Within rev-vdW-DF2, a (11-20)-oriented slab of TiAuAl (~11 Å thick) is found to have a calculated band gap E_g of 0.00 eV.

Within TM, HfB₁₂ in No. 225 is found to have a DOS near E_F (about ±0.4 eV) of 0.100 states/eV per atom.

The (001) surface of ScVO3 in Pnma (10.0 Å film) was studied in r2SCAN, where its γ_surf equals 1.77 J m-2.

Within HSE12, the (001) surface of MgZnSi2O6 in C2/c (9.9 Å film) is found to have a calculated E_g (direct) of 4.884 eV.

Within PBEsol, a (110) slab of half-Heusler TiNiSb (t_film = 12.5 Å) is found to have a γ_surf of 1.25 J m-2.

The (010) surface of Ba2Cu2HfS5 in C2/m (3.9 Å film) was studied in HISS (remark: doubtful: it includes the strain energy of another functional's geometry), where its γ_surf equals 0.45 J m-2.

Within SevenNet-l3i5+D3(BJ) (machine-learned potential), an ultrathin sheet of Ga₂SeS in No. 160 (2-layer) is found to have an energy of cleavage of 0.31 J m-2.

The (100) surface of Ti2IrGe2 in C2/m (8.7 Å film) was studied in HISS, where its DOS near E_F (about ±0.2 eV) equals 0.334 states/eV per atom.

Selenium at the oxygen position in pyrite-type RuO₂ (site fraction 1/32) was studied in MACE-MPA-0 (machine-learned potential), where its substitution energy equals 3.35 eV.

Within r2SCAN, a (11-20) slab of SrAuAs in No. 194 (t_film = 6.7 Å) is found to have a γ_surf of 0.85 J m-2.

Within r2SCAN, magnesium at the tin position (next to 4 Ge) in Si₃Ge₂Sn in No. 8 (site fraction 1/6) is found to have a length of lattice vector a of 17.89 Å, a b lattice parameter of 3.909 Å, a lattice constant c of 8.088 Å, an average nearest-neighbor distance at the 4-coordinate dopant site of 2.552 Å and a volume change per atom of -0.589 %.

An ultrathin sheet of CoAlCl₆ in No. 5 (2-layer) was studied in HISS, where its calculated band gap E_g equals 4.24 eV.